Simulation summary

Crystal, Theory, "Shortest Lu-O distance, centre to ligand [Å]", "Longest Lu-O bond length, centre to ligand [Å]", Intrinsic atomic orbital partial charge on the central lutetium [e], QTAIM charge on the central Lu [e], Internuclear distance between the central atoms [Å]
gaseous [Lu(OH)3]2, PBE0-D3(BJ), 1.986, 2.191, 1.34, 2.24, 3.432